Computed values

crystal	case	functional	remark	oxygen K-edge absorption threshold shift ΔE relative to the same atom in the absence of the defect [eV]	O K-edge absorption centroid shift relative to the same atom without the defect [eV]
amorphous InGaZnO4 (cooled at 3 K/ps)	O atom (neighbours In at 2.02 Å (which has 5 O), In at 2.05 Å (5 O), In at 2.17 Å (5 O); 2.24 Å from the defect) at an O vacancy (charge +2; the missing O was bonded to 3 In; nearest metals In at 2.3 Å, In at 2.6 Å, In at 2.7 Å, Ga at 2.8 Å and Ga at 3.1 Å)	r²SCAN with half a core hole	such values missed their lab check; a learned potential made the glass	-0.16	-0.09